Calculated properties

According to HISS, an S vacancy with added F near the interface of amorphous SiO2 on monolayer MoS2 (1.5 Å into the monolayer MoS2 from interface 1) (remark: one site in one model; a broken-symmetry spin state; not checked against measurements) has an E_bind of F (isolated-atom reference, positive = stable against loss of the atom), same charge -1 with and without the atom of 3.57 eV. At the r2SCAN with semicore states level, an In atom (bonded to 5 O at 2.05 to 2.39 Å) in a-InGaZnO (In:Ga:Zn = 1:4:1) (defect-free, quenched sample 8) (remark: such values missed their lab check, which had only other elements; a learned potential made the glass) shows a ¹¹⁵In NQCC (C_Q) of -205 MHz. According to HSE06-D3(BJ)//r2SCAN+rVV10, the etch step (*O)3SiCl + HCl(g) + H2O(g) → (*O)2SiCl2 + *OH + H2O(g) (HCl breaking the Si-O back bond, with H2O as the proton's relay) on (101)-oriented SiO2 in the alpha-cristobalite phase with 4.9 surface Cl atoms per nm² (1.63 nm² cell) has a computed Eg of the thin slab before reaction, surface states included of 7.76 eV, a highest occupied level of the slab relative to the vacuum level before reaction of -9.28 eV, a vacuum-aligned LUMO level of the starting slab of -1.51 eV, a computed E_gap (thin slab, incl. surface states, TS) of 6.61 eV, a computed thin-slab band gap including surface states after the reaction step and removal of any gaseous product of 7.55 eV and a highest occupied energy level of the slab relative to vacuum after the reaction step and removal of any gaseous product of -8.99 eV. According to BEEF-vdW on rev-vdW-DF2 geometries, an ordered monolayer of the thiol C12H23F3S (R-SH → RS* + H*, R = 12,12,12-trifluorododecyl, H* on a surface anion) on ZrO2(-111) (monoclinic, clean surface) (4.51 molecules per nm², 2 per cell) (remark: not checked against measurements; protons moved, so the layer isn't quite the equation's product) has a ΔE_rxn per molecule (vs uncoated surface + gas, negative if favourable) of -1.05 eV. According to r2SCAN on HSE06 geometries, Ca on Y's site next to N on O's site in cubic Y2O3 (space group Ia-3) (charge +1, spin 1/2, on the Y site with 6 O at a mean 2.28 Å, about C1 symmetry, nucleus: Y with 6 O at 2.18 to 2.52 Å, 3.36 Å from the atom with the most spin) has an integrated spin magnetization in the atom's Voronoi volume of 0.005 electrons. At the PBEsol on HSE06 geometries level, the complex formed by a Mg vacancy and Ti replacing Mg (V_Mg–Ti_Mg) in rock-salt magnesium oxide (charge -2, spin 1, about C2v symmetry, nucleus: O with 6 Mg at 2.09 to 2.11 Å, 4.65 Å from the atom with the most spin, mean of 4 alike) shows an a_iso(¹⁷O) of -1.64 MHz, a ¹⁷O dipolar hyperfine coupling T (A∥ = a_iso + 2T) of -0.13 MHz, a ¹⁷O quadrupole coupling constant of -0.09 MHz and an integrated spin magnetization in the atom's Voronoi volume of 0.001 electrons. At the PW6B95-D3(BJ)//ωB97X-D3(BJ) level, Sc(N(CH3)2)3 + OH → Sc(CH3NCH2)(N(CH3)2)2 + H2O in the gas phase (remark: the same calculation in ωB97M-V missed its lab check on activation energies; the saddle lies below the separated products) shows an enthalpy of activation at 298 K (doublet pathway, from separated reactants) of -217.1 kJ mol⁻¹. At the transition-state theory on HSE06-D3(BJ)//r2SCAN+rVV10 level, the etch step (*N)2SiF2 + HF(g) + NH3(g) → (*N)SiF3 + *NH + NH3(g) (HF breaking the Si-N back bond, with NH3 as the proton's relay; once the site has reacted with 1 HF) on amorphous Si3N4 surface terminated with 4.3 NH2 and 4.3 NH per nm² (at the Si that starts bonded to F at 1.59, F at 1.60, N at 1.71 and N at 1.73 Å, whose 1.71 Å bond breaks, 1.16 nm² cell) (remark: r2SCAN+rVV10 missed its lab check on barriers; a lower path may exist; its edge-sharing tetrahedra may be unusually reactive; one patch of a glass that a learned potential made; one site of one small amorphous model; the surface is metastable, as it has a lower form) shows a log10 of the elementary-step rate constant in s⁻¹ from the adsorbed state at T = 25 °C of -5.3, a log10 of the elementary-step rate constant in s⁻¹ from the adsorbed state at T = 250 °C of 2.3 and a log10 of the elementary-step rate constant in s⁻¹ from the adsorbed state at T = 600 °C of 6.4. At the HSEsol level, the complex formed by Al replacing Ge and Al replacing Ge (Al_Ge–Al_Ge) in tetragonal germanium dioxide (in its lowest form at each charge) (remark: not checked against measurements) shows a (0/-) defect level above the top of the valence band of 0.15 eV, a pressure derivative of the (0/-1) level position above the valence-band maximum of -5 meV/GPa and a ∂(E_CBM − ε(0/-1))/∂P of 57 meV/GPa. At the rev-vdW-DF2 level, Sn_4 supported on Si(100)(2×1)-H, two H per dimer (one on each dimer atom) (lowest form found, unreacted with the surface) (remark: the same calculation in r2SCAN+rVV10 missed its lab check; the intact adatom is only metastable; rests on an intact structure that is metastable against reacting with the surface) shows a binding energy per atom relative to isolated adatoms (positive = bound) of 1.30 eV and an E_detach (one atom to an isolated adatom) of 2.09 eV. According to r2SCAN on HSE06 geometries, the complex formed by an O vacancy and Ti replacing Hf (V_O–Ti_Hf) in zircon-type hafnium silicate (charge +1, spin 1/2, about Cs symmetry, nucleus: O with 1 Si at 1.62 Å, 1 Ti at 2.07 Å and 1 Hf at 2.29 Å, 2.07 Å from the atom with the most spin, mean of 2 alike) (remark: the sign means little, as η is near 1) has a ¹⁷O quadrupole coupling constant of -2.89 MHz. According to hybrid DFT (HSE06), C on Si's site with added H near the interface of nitrided SiO2 on the polar faces of 4H-SiC (0.7 Å into the 4H-SiC from interface 1, the Si face, (0001), of 4H-SiC against nitrided SiO2) (remark: one site in one model; the passivant doesn't stay bonded at the defect; its depth differs with its charge) has a net spin magnetic moment in charge state +2 of 1 μB and a Hirshfeld spin on the main spin-bearing atom, C, q = +2 of 0.56 μB. At the r2SCAN+rVV10 on rev-vdW-DF2 geometries level, an ordered monolayer of the alcohol C18H38O (R-OH → RO* + ½ H2, R = octadecyl) on bare Ta(110) (5.21 molecules per nm², 2 per cell) (remark: not checked against measurements) shows a ΔE_rxn per molecule (vs uncoated surface + gas, negative if favourable) of -3.77 eV and a work function of the surface without the monolayer of 5.00 eV. At the HSE06-D3(BJ)//r2SCAN+rVV10 level, the ligand transfer F* + Ga(CH3)3 → CH3* + GaF(CH3)2, which hands CH3 to a top Ga atom (originally bonded to 5 F) on GaF3(01-12) slab at its fivefold-coordinated site (2.01 nm² cell) (remark: not checked against measurements) shows an energy of the most strongly bound state found relative to the separated reactants of -2.40 eV and a reaction energy from the most strongly bound state found to the separated products of 2.63 eV. At the RPBE on rescaled r2SCAN geometries level, a free-standing 0.98 nm thick (0001) film of Ta2N (space group P-3m1) (6 atomic layers, both faces Ta-terminated and cut 1.26 Å above the next N layer) shows a N(EF) of 0.406 states/(eV atom). At the DFT (r2SCAN) level, the complex formed by Sr replacing Hf and C replacing O (Sr_Hf–C_O) in polar orthorhombic hafnium oxide (space group Pca2_1) (charge -2, at a 4-fold site of O, C1 symmetry, local vibrational mode: the only one, an asymmetric Hf-C-Hf stretch) shows a fraction of the mode's kinetic energy localized on the defect's C atom of 0.88.